According to r2SCAN meta-GGA, Mg(OH)F (Pmn2₁, #31) has a D_calc of 2.87 g/cc, a formation energy with respect to competing phases of 10 meV/atom and an E_coh per atom of 4.55 eV/atom. In experiments on Mg(OH)F (phase not stated), the density is 2.743 g/cm³ (X-ray density, X-ray cell volume). At the r2SCAN+rVV10 level, SrMg₅As₄ (P-3m1, #164) shows a calculated Eg of 1.47 eV. According to r2SCAN meta-GGA, ErInO3 (P63cm) has a D_calc of 8.01 g/cc and a formation energy with respect to competing phases of 15 meV/atom. According to HSE06 hybrid DFT, Cd₂SiO₄ (Fd-3m, #227) has a calculated Eg (direct) of 2.88 eV. According to r2SCAN meta-GGA, PtGaSi (F-43m) has a D_calc of 9.73 g/cc, a formation energy with respect to competing phases of 25 meV/atom, an E_coh per atom of 4.93 eV/atom and a total DOS at the Fermi energy of 0.35 per eV per atom. According to r2SCAN, of the electrons alone, at long wavelengths, HgCdPCl (C2/m, #12) has a birefringence of 0.375 and an optical refractive index of 2.753. At the r2SCAN meta-GGA level, ordered Ba₀.₅Sr₀.₅Ga (Amm2, #38) shows a heat of formation of -0.45 eV/atom. At the r2SCAN+D4 level, HgF₂ (Pnma, #62) shows a heat of formation of -1.63 eV/atom. As measured, HgF2 (cubic, Fm-3m) has a formation enthalpy of -422.6 kJ/mol, or -1.46 eV/atom (298 K).